Computed values

argutite (germania) (uniaxial strain ∥ [001]: -3.6%, transverse dimensions constant) was studied in PBEsol, where its energy relative to the unstrained cell equals 22.95 meV/atom and its uniaxial stress, positive in tension equals -21.96 GPa.
Within PBEsol, face-centered cubic palladium (remark: doubtful) is found to have a Poisson's ratio (Hill average) of 0.379 and a longitudinal speed of sound in a polycrystal of 4.785 km/s. When it is measured, the Poisson's ratio is 0.375 and the longitudinal speed of sound is 4540 m/s (fcc, 293 K).